Simulation summary

compound & symmetry & method & remark & energy relative to the composition-weighted average of Ge2N2O and Si2N2O in their Cmc21 forms [meV/atom] \\
\hline
Si3GeN4O2 & P1 & PBE+D3(BJ) & doubtful: it includes the strain energy of another functional's geometry & 2.750 \\
SiGeN2O & Cc & DFT (PBEsol) & - & 1.241 \\